{"formula": "palladous chloride", "case": "neutral palladium vacancy (VPd) in a sheet, 36 atoms per supercell", "xc": "DFT-PBEsol", "net spin moment of the cell [μB]": 2, "largest spin moment on one atom [μB]": 0.394}
{"formula": "cuprite red copper oxide", "case": "antimony atom occupying a copper lattice site (SbCu), 1-in-16 replacement", "xc": "DFT-HSE06", "remark": "doubtful", "net spin moment of the cell [μB]": 2}
{"formula": "RuAl2", "sg": "I4/mmm", "case": "Ta substituting for Ru, 1 in 9", "xc": "r2SCAN+SOC", "remark": "doubtful: the moment doesn't fit the electron count, so bands are partly filled on this k-mesh", "net spin moment of the cell [μB]": 2.659, "largest spin moment on one atom [μB]": 0.970, "largest orbital moment on one atom, in size [μB]": 0.022}
{"formula": "CsNaTiO3", "sg": "Cmcm", "case": "Br substituting for O (6-fold site), 1 in 24", "xc": "DFT-r2SCAN", "net spin moment of the cell [μB]": 1, "largest spin moment on one atom [μB]": 0.585}
{"formula": "ZnBi₂MnO₆", "sg": "R3", "case": "neutral native oxygen interstitial (Oᵢ), 30 atoms per supercell", "xc": "DFT-r2SCAN", "net spin moment of the cell [μB]": 9, "largest spin moment on one atom [μB]": 2.583}
{"formula": "NiTa2O6", "sg": "P42/mnm", "case": "Mn substituting for Ni, 1 in 4", "xc": "LDA+U+SOC", "net spin moment of the cell [μB]": 10.98, "largest spin moment on one atom [μB]": 4.545, "largest orbital moment on one atom, in size [μB]": 0.261}
{"formula": "Cs₂InF₅", "sg": "P4/mmm", "case": "neutral fluorine vacancy (VF) (5-fold site), 32 atoms per supercell", "xc": "DFT (LDA)", "net spin moment of the cell [μB]": 1, "largest spin moment on one atom [μB]": 0.213}
{"formula": "B1 magnesium monoxide", "case": "chromium atom occupying a magnesium lattice site (CrMg), 1-in-27 replacement", "xc": "r2SCAN+rVV10", "net spin moment of the cell [μB]": 4, "largest spin moment on one atom [μB]": 3.312}
{"formula": "BaOsF₆", "sg": "R-3m", "case": "yttrium atom occupying a barium lattice site (YBa), 1-in-4 replacement", "xc": "r2SCAN+rVV10", "net spin moment of the cell [μB]": 7, "largest spin moment on one atom [μB]": 1.140}
{"formula": "chalcopyrite magnesium silicon diphosphide", "case": "hafnium atom occupying a magnesium lattice site (HfMg), 1-in-10 replacement", "xc": "DFT-r2SCAN", "remark": "doubtful: two programs disagree under PBEsol", "net spin moment of the cell [μB]": 1.925, "largest spin moment on one atom [μB]": 0.745}
{"formula": "indium orthovanadate-V", "case": "bromine atom occupying an oxygen lattice site (Br_O) (2-fold site), 1-in-16 replacement", "xc": "DFT-PBEsol", "net spin moment of the cell [μB]": 1, "largest spin moment on one atom [μB]": 0.612}
{"formula": "indium digermanate", "sg": "Fd-3m", "case": "gallium atom occupying a germanium lattice site (GaGe), 1-in-8 replacement", "xc": "mBEEF", "net spin moment of the cell [μB]": 1, "largest spin moment on one atom [μB]": 0.071}
{"formula": "ZrVO4", "sg": "P2/c", "case": "neutral Cu interstitial, 24-atom cell", "xc": "DFT-r2SCAN", "net spin moment of the cell [μB]": 5, "largest spin moment on one atom [μB]": 1.369}
{"formula": "beta-tellurium(I) iodide", "case": "bismuth atom occupying a tellurium lattice site (BiTe) (5-fold site), 1-in-12 replacement", "xc": "TM", "net spin moment of the cell [μB]": 0.997, "largest spin moment on one atom [μB]": 0.249}
{"formula": "ST12 germanium", "case": "substitutional manganese atom (MnGe) (site 1 of 2), 1-in-48 replacement", "xc": "DFT-HSE06", "net spin moment of the cell [μB]": 3, "largest spin moment on one atom [μB]": 4.099}
{"formula": "K₃InCl₆", "sg": "R-3", "case": "neutral chlorine vacancy (VCl), 30 atoms per supercell", "xc": "TASK", "net spin moment of the cell [μB]": 1, "largest spin moment on one atom [μB]": 0.403}